Relaxed structures from a DFT study of these cases:
- a 2-atom Sn cluster on bare Ge(100), with buckled dimers (p(2×2))
- a single Sn adatom on bare Ge(100), with buckled dimers (p(2×2))
- a 3-atom Sn cluster on bare Ge(100), with buckled dimers (p(2×2))
- a 4-atom Sn cluster on bare Ge(100), with buckled dimers (p(2×2))
- a 5-atom Sn cluster on bare Ge(100), with buckled dimers (p(2×2))
- a 6-atom Sn cluster on bare Ge(100), with buckled dimers (p(2×2))

They can include metastable forms and reference structures, such as a clean host or a free molecule. Learned potentials proposed many of the starting structures, and made any amorphous part.

A slab (Ge56H16Sn6), relaxed in rev-vdW-DF2 with the first 32 atoms held:
78
Lattice="11.3135 0 0 0 11.3135 0 0 0 28.2" pbc="T T F"
H 3.683 0.842 2.007
H 9.322 0.855 2
H 4.815 1.974 2.007
H 10.459 1.992 2
H 0.855 3.665 2
H 6.499 3.683 2.007
H 1.992 4.802 2
H 7.63 4.815 2.007
H 3.665 6.512 2
H 9.34 6.499 2.007
H 4.802 7.648 2
H 10.472 7.63 2.007
H 0.842 9.34 2.007
H 6.512 9.322 2
H 1.974 10.472 2.007
H 7.648 10.459 2
Ge 2.828 0 2.938
Ge 8.485 0 2.938
Ge 0 2.828 2.938
Ge 5.657 2.828 2.938
Ge 2.828 5.657 2.938
Ge 8.485 5.657 2.938
Ge 0 8.485 2.938
Ge 5.657 8.485 2.938
Ge 1.414 1.414 4.352
Ge 7.071 1.414 4.352
Ge 4.243 4.242 4.352
Ge 9.899 4.242 4.352
Ge 1.414 7.071 4.352
Ge 7.071 7.071 4.352
Ge 4.243 9.899 4.352
Ge 9.899 9.899 4.352
Ge 11.288 0.028 5.801
Ge 8.526 2.814 5.794
Ge 2.79 2.851 5.781
Ge 0.011 5.634 5.805
Ge 5.639 5.681 5.792
Ge 2.848 8.48 5.795
Ge 8.486 8.487 5.799
Ge 5.677 11.269 5.785
Ge 4.227 1.399 7.112
Ge 7.115 4.283 7.148
Ge 9.906 7.063 7.212
Ge 1.422 9.923 7.176
Ge 9.923 1.437 7.339
Ge 1.401 4.232 7.319
Ge 4.221 7.066 7.304
Ge 7.07 9.863 7.304
Ge 5.685 2.804 8.427
Ge 2.79 0.072 8.598
Ge 0.051 8.491 8.609
Ge 8.467 5.677 8.654
Ge 2.81 5.657 8.793
Ge 5.65 8.442 8.808
Ge 8.49 11.285 8.752
Ge 11.297 2.885 8.881
Ge 6.982 1.462 10.008
Ge 4.363 4.13 9.984
Ge 9.95 9.824 10.11
Ge 4.172 9.967 10.111
Ge 9.89 4.446 10.244
Ge 1.451 1.375 10.268
Ge 1.191 6.918 10.264
Ge 7.138 7.038 10.274
Ge 2.076 9.076 11.046
Ge 5.186 0.505 11.418
Ge 8.023 3.216 11.37
Ge 3.445 2.398 11.5
Ge 6.138 5.011 11.471
Ge 9.043 7.998 11.558
Ge 0.343 10.892 11.609
Ge 10.839 6.056 12.002
Sn 8.624 9.975 13.378
Sn 5.013 3.537 13.498
Sn 8.626 1.917 13.673
Sn 6.077 11.158 13.886
Sn 10.993 0.112 14.267
Sn 6.493 2.152 15.662
